Crystal  Space group  Method  Largest harvesting figure [GPa]
orthorhombic silver gallate (AgGaO2)  #33  DFT-r2SCAN  8.1
rhombohedral CaBi2PdO6  #146  DFT-r2SCAN  74.5
orthorhombic CdC2H3PO3·H2O  #31  r2SCAN+rVV10 and r2SCAN  6.1
cubic SrCaAuBi  #216  r2SCAN+rVV10 and r2SCAN  0.01